hybrid DFT (HSE06) gives Se replacing O (Se_O) in m-HfO2 (at the O site with 3 Hf neighbors (average distance 2.08 Å), spin moment 0 μB in the 0 charge state and 1 μB in the -1 charge state) (remark: from an extrapolated curve; such barriers missed their lab check, and real ones can be far lower) a classical thermal barrier for electron capture from the 1D configuration-coordinate model, starting charge state 0 of 0.10 eV and a Marcus-theory energy barrier to electron capture, initial charge 0 of 0.11 eV.